Calculated properties

HgO6V2 [C2/m] by QSGW → minimum direct band gap (QSGW) 4.56 eV